Benchmark for NH4LiSO4 (Pna21)

Density: calculated: r²SCAN 1.92 g/cm³ | expt.: 1.896 g/cm³ (II, 298 K, X-ray)